First-principles data

non-crystalline In–Ga–Zn oxide with [In]:[Ga]:[Zn] = 5:1:3, O atom (bonded to 4 In at 2.16 to 2.24 Å), quenched, defect-free, sample ID 3 by r²SCAN (remark: such values missed their lab check; a learned potential made the glass) → C_Q(¹⁷O) 2.30 MHz, EFG asymmetry parameter η 0.70
am-InGaZnO₄, O atom (bonded to 1 In, 1 Ga and 2 Zn; 3.99 Å from the defect) at interstitial H (charge -1; as a hydroxyl; nearest metals Ga at 2.5 Å, Ga at 2.5 Å, Ga at 2.8 Å, Ga at 2.9 Å and In at 3.0 Å) by r²SCAN (remark: such values missed their lab check; a learned potential made the glass; metals trap two of the electrons, and in HSE06 such forms are almost never as stable as charge +1; includes a lasting rearrangement of the glass) → C_Q(¹⁷O) -2.23 MHz, EFG asymmetry parameter η 0.58
non-crystalline In–Ga–Zn oxide with [In]:[Ga]:[Zn] = 3:1:2, O atom (bonded to 2 In and 1 Zn; to 3 In and 1 Zn without the defect; 2.74 Å from the defect) at interstitial H (charge +1; as a hydroxyl; nearest metals Zn at 2.5 Å, Ga at 2.5 Å, In at 2.6 Å, In at 2.8 Å and In at 2.9 Å) by HSE06 on r2SCAN geometries (remark: such values missed their lab check; a learned potential made the glass) → C_Q(¹⁷O) 5.75 MHz
non-crystalline In–Ga–Zn oxide with [In]:[Ga]:[Zn] = 4:2:3, O atom (bonded to 4 In at 2.17 to 2.35 Å), quenched, defect-free, sample ID 2 by LAK on r2SCAN geometries (remark: such values missed their lab check; a learned potential made the glass; the sign means little, as η is near 1) → C_Q(¹⁷O) 2.66 MHz
amorphous gallium zinc oxide with an atomic Ga:Zn ratio of 1:2, O atom (bonded to 1 Ga and 2 Zn; 2.85 Å from the defect) at an O vacancy holding two H (charge +2; as one H on metal and a hydroxyl; the missing O was bonded to 2 Ga and 1 Zn; nearest metals Ga at 1.8 Å, Ga at 1.9 Å, Zn at 2.3 Å, Zn at 2.7 Å and Zn at 3.6 Å) by LAK on r2SCAN geometries (remark: such values missed their lab check; a learned potential made the glass) → C_Q(¹⁷O) 5.39 MHz
non-crystalline In–Ga–Zn oxide with [In]:[Ga]:[Zn] = 2:1:3, O atom (bonded to 1 In, 1 Ga and 2 Zn; 3.45 Å from the defect) at interstitial H (charge -1; as a hydroxyl; nearest metals Zn at 2.4 Å, Zn at 2.6 Å, In at 2.7 Å, In at 2.7 Å and Zn at 2.8 Å) by LAK on r2SCAN geometries (remark: such values missed their lab check; a learned potential made the glass; it may ionize in a larger cell; metals trap two of the electrons, and in HSE06 such forms are almost never as stable as charge +1; includes a lasting rearrangement of the glass) → C_Q(¹⁷O) 3.40 MHz
amorphous gallium zinc oxide with an atomic Ga:Zn ratio of 5:1, O atom (bonded to 4 Ga; 3.63 Å from the defect) at interstitial H (charge -1; as H on metal; nearest metals Ga at 1.6 Å, Ga at 2.5 Å, Ga at 2.8 Å, Ga at 3.0 Å and Ga at 3.3 Å) by HSE06 on r2SCAN geometries (remark: such values missed their lab check; a learned potential made the glass; usually not the lowest form at this charge) → C_Q(¹⁷O) 2.40 MHz
amorphous indium gallium oxide with an atomic In:Ga ratio of 1:1, O atom (bonded to 3 In and 1 Ga; 3.90 Å from the defect) at an O vacancy holding two H (charge 0; as two H on metals; the missing O was bonded to 1 In and 2 Ga; nearest metals Ga at 1.9 Å, Ga at 2.0 Å, In at 2.2 Å, In at 3.2 Å and Ga at 3.2 Å) by HSE06 on r2SCAN geometries (remark: such values missed their lab check; a learned potential made the glass) → C_Q(¹⁷O) -2.72 MHz
non-crystalline In–Ga–Zn oxide with [In]:[Ga]:[Zn] = 3:1:1, O atom (bonded to 2 In and 2 Zn; 3.45 Å from the defect) at interstitial H (charge -1; as a hydroxyl; nearest metals In at 2.5 Å, In at 2.6 Å, In at 2.7 Å, Zn at 2.8 Å and In at 2.8 Å) by HSE06 on r2SCAN geometries (remark: such values missed their lab check; a learned potential made the glass; metals trap two of the electrons, and in HSE06 such forms are almost never as stable as charge +1; includes a lasting rearrangement of the glass) → C_Q(¹⁷O) 3.04 MHz
non-crystalline In–Ga–Zn oxide with [In]:[Ga]:[Zn] = 4:1:1, O atom (bonded to 2 In and 1 Ga at 1.91 to 2.13 Å), quenched, defect-free, sample ID 4 by r2SCAN with semicore states (remark: such values missed their lab check; a learned potential made the glass) → C_Q(¹⁷O) 4.58 MHz